natisite-type Li₂VSiO₅ by DFT (r2SCAN) => ΔEf -2.73 eV/atom
Sr₂MnAs₂ (space group Ibam, orthorhombic) by r²SCAN+rVV10 => particle elongation (Gibbs–Wulff construction) 1.13, flatness of the equilibrium crystal habit 1.26, Wulff area fraction of the main facet family 31 %, average surface energy γ_avg of the Wulff particle 0.823 J m-2, energy of formation of a 5 nm nanocrystal -1.007 eV/atom, ECS sphericity 0.92